{"formula": "LaCoSiP", "sg": "P4/nmm", "xc": "HSE06", "calculated band gap [eV]": 0.0}
{"formula": "C8H6N2O2Se4", "sg": "P-1", "case": "+0.8% biaxial strain in the (100) plane", "xc": "r²SCAN+D3(BJ)", "calculated band gap [eV]": 0.9}